Calculated properties

With rev-vdW-DF2//r2SCAN+rVV10, we obtain for the reaction Si2H6(g) → Si2H5* + H* (dissociative adsorption) at the two atoms of one dimer (bare Si and bare Si) on clean Si(001)-(2×1) under +3.0% biaxial strain (2.51 nm² cell) (remark: r2SCAN+rVV10 missed its lab check on barriers) an activation barrier (from the adsorbed state) of 0.21 eV, a transition-state energy (relative to the separated reactants) of -0.40 eV, a reverse barrier of 1.96 eV and an overall barrier (largest rise from any state to a later one) of 0.21 eV.
Calculations on the etch step (*O)3SiCl + HF(g) + H2O(g) → (*O)3SiF + HCl(g) + H2O(g) (HF replacing Cl, with H2O as the proton's relay) on α-cristobalite SiO2(101) with 4.9 single silanols per nm² (1.63 nm² cell) with rev-vdW-DF2//r2SCAN+rVV10 (remark: r2SCAN+rVV10 missed its lab check on barriers) yield an activation barrier (from the adsorbed state) of 1.08 eV, a transition-state energy (relative to the separated reactants) of -0.16 eV and an overall barrier (largest rise from any state to a later one, desorption included) of 1.08 eV.